Computed values

Si(110) with an on-top H monolayer (one per top Si) in which F replaces H at an areal density of 4.8 nm⁻², recoil ejection of SiF from the surface, 9.502 eV center-of-mass recoil of SiF along the outward normal, with its Si atom 1.29 Å below the highest atom and 3 Si-Si bonds to the substrate, cell area 1.25 nm², T = 0 K, one trajectory / r2SCAN molecular dynamics / pull-back force on SiF at 8.55 fs 3.12 eV/Å / pull-back force on SiF at 17.49 fs 4.02 eV/Å / pull-back force on SiF at 27.99 fs 4.04 eV/Å / pull-back force on SiF at 41.49 fs 2.67 eV/Å / pull-back force on SiF at 56.49 fs 1.81 eV/Å / pull-back force on SiF at 75.99 fs 1.14 eV/Å